Within DFT (r2SCAN), CuLa$_{2}$P$_{3}$Rh$_{4}$ (space group #115) is found to have an interband ε2 (3 eV) of 13 and an interband ε2 (5 eV) of 8.3.
Ba$_{7}$Nb$_{3}$O$_{15}$ (space group #1) was studied in r2SCAN shifted to the HSE06 gap, where its refractive index at 589 nm (at 3° from c) equals 2.04, its refractive index at 589 nm (at 12° from b) equals 2.07 and its refractive index at 589 nm (nearly perpendicular to the bc plane) equals 2.18.
BaNiS$_{2}$ (space group #129) was studied in DFT (r2SCAN), where its electrons per atom (filled shells, Ba 5p) equals 6.0, its band centre from the Fermi level (filled shells, Ba 5p) equals -12.75 eV, its electrons per atom (filled shells, Ni 3d) equals 8.6, its band centre from the Fermi level (filled shells, Ni 3d) equals -2.46 eV, its electrons per atom (filled shells, S 3p) equals 5.1 and its band centre from the Fermi level (filled shells, S 3p) equals -2.98 eV.
Within DFT (r2SCAN), MgWTe3O12 (space group P2) is found to have a mean electron mass of 0.95 electron masses.
Within DFT (r2SCAN), TiZn6 (space group R-3m) is found to have a mean interband ε2 from 800 to 2500 nm of 27.
Within DFT (r2SCAN), Zr11Co4In9 (space group Cmmm) is found to have a mean Bader charge (Zr) of 1.14 e, a mean Bader charge (Co) of -1.33 e and a mean Bader charge (In) of -0.80 e.
Ca$_{3}$GaNi$_{3}$ (space group #63) was studied in DFT (r2SCAN), where its volume equals 19.8 Å³ per atom.
Br$_{8}$MnPb$_{3}$ (space group #21) was studied in r2SCAN+U+rVV10 shifted to the HSE06 gap, where its refractive index at long wavelengths equals 2.17, its electronic permittivity equals 4.69, its refractive index at 589 nm equals 2.30, its birefringence at long wavelengths equals 0.114, its birefringence at 589 nm equals 0.182 and its Abbe number equals 9.8.